Compound, System, Theory, Remark, Electronic energy of the reactant complex relative to the isolated reactants [kJ mol⁻¹], "Relative electronic energy of TS1 (Ge–O formation and H transfer, separated reactants set to zero) [kJ mol⁻¹]", E_el(adduct intermediate) − E_el(separated reactants) [kJ mol⁻¹], "Relative electronic energy of transition state 2 (Ge-O scission and H transfer, separated reactants as zero) [kJ mol⁻¹]", Electronic energy change from the isolated reactants to the product complex [kJ mol⁻¹]
aqueous cleavage of the Ge-O bond of Ge(SiH3)3-OH (a cluster model of SiGe) by OH⁻, "3 further explicit waters, etchant at 1 mol/L, associative path", ωB97M-V/SMD//B3LYP-D4, this method missed its lab check, -53.1, -30.3, -39.2, -30.4, -53.1